Task: estimate the DD-r2SCANH result for C20H16Br2 in P-1, #2 (1.5 GPa).
Answer: theoretical band gap 5.24 eV

Q: What does HSE06+BSE give for Sr2Y2O5 in P4/mmm, #123?
A: The reflectance at 589 nm is 12.02 % and the refractive index at 589 nm is 2.062.

Q: What does rev-vdW-DF2 give for VMo2TaSe8 in P3m1, #156 (under uniaxial strain of -0.75% in the [11-20] direction)?
A: The net magnetic moment is 0.07 μB/atom.

Task: estimate the HSE06 hybrid DFT result for HfTi2Pt4Sb4 in Ama2, #40.
Answer: theoretical band gap 1.36 eV

Q: What does MACE-MPA-0 (machine-learned potential) give for Ca3Sc2ZrO9 in P-3m1, #164 (remark: without LO-TO splitting)?
A: The highest zone-center phonon frequency is 752 cm-1.

Q: What does DFT (PBEsol) give for MnAu9Cu2 in P4/mmm, #123?
A: The lattice constant a is 4.025 Å, the lattice constant c is 11.79 Å, the density is 16.99 g/cm³ and the mean distance to the nearest neighbour is 2.804 Å.

Task: estimate the r2SCAN meta-GGA result for Zr5Ru4Co in P4/mmm (at 6 GPa) (remark: doubtful).
Answer: density of states within about 0.2 eV of the Fermi level 0.403 states/eV per atom

Task: estimate the DFT-LDA result for TiV2NbO8 in P2/m (at 7.5 GPa).
Answer: net magnetic moment 0.24 μB/atom

Q: What does HSE06 hybrid DFT give for Cd2Hg4Se3S3 in P1 (+1% biaxial strain in the (010) plane)?
A: The theoretical band gap is 0.59 eV.

Q: What does r2SCAN meta-GGA give for MgPd4Pt4 in I4/mmm, #139?
A: The density is 15.00 g/cm³, the mean distance to the nearest neighbour is 2.734 Å, the lattice constant a is 8.283 Å, the lattice constant c is 3.971 Å and the mean distance from the Pt site to its 12 nearest neighbours is 2.773 Å.

Task: estimate the r2SCAN meta-GGA result for Pt5Au in Cmmm, #65.
Answer: volume 15.7 Å³/atom

Task: estimate the MACE-MPA-0 (machine-learned potential) result for Li2InAsI6 in R-3.
Answer: volume 38.4 Å³/atom